Compound & Space group & System & Method & Remark & Result \\
\hline
trigonal Al$_{2}$BAs$_{3}$ & P3m1 & selenium incorporated on the arsenic sublattice (next to 1 B), 1 in every 12 substituted & PET-MAD-S 1.6 (machine-learned potential) & - & substitutional energy -0.38 eV \\
hexagonal AgMg$_{2}$ & P6$_{3}$/mmc & - & LDA & - & atomic volume 19.0 Å3/atom \\
Mg3Sn2PbS3Se3 & Cm & - & GGA-PBE & - & theoretical density 5.028 g cm⁻³; mean nearest-neighbour distance 2.761 Å; cell length a 6.952 Å; cell length b 12.04 Å; unit cell dimension c 7.098 Å; angle β between the conventional lattice vectors a and c 109.0 degrees \\
trigonal HfWS$_{2}$Se$_{2}$ & P3m1 & neutral vacancy on the selenium sublattice (next to 3 W), vs. pure elements, 24 atoms/cell & optB88-vdW & doubtful: it includes the strain energy of another functional's geometry & formation enthalpy 3.71 eV \\
rhombohedral LaFeO$_{3}$ & R$\bar{3}$c & cadmium incorporated on the lanthanum sublattice, x_Cd = 25% & PBE+U & - & density of electronic states g(E) within roughly 0.4 eV on either side of the Fermi level 0.101 states/eV per atom; near-E$_{F}$ spin polarization 96.58 %; cell spin magnetic moment 19 μB; maximum atom-resolved spin moment 4.119 μB \\
hexagonal BiTeCl & P6$_{3}$mc & 2D sheet, 3-layer & LDA & doubtful & ionization potential 7.10 eV \\
cubic Cs$_{2}$AgTiF$_{6}$ & Fm$\bar{3}$m & - & GGA-PBE & - & formation energy -2.68 eV per atom \\
rhombohedral Cd$_{4}$HgSSe$_{4}$ & R3m & (11$\bar{2}$0) surface plane, d$_{slab}$ = 4.3 Å & GGA-PBE & - & electron affinity 3.69 eV \\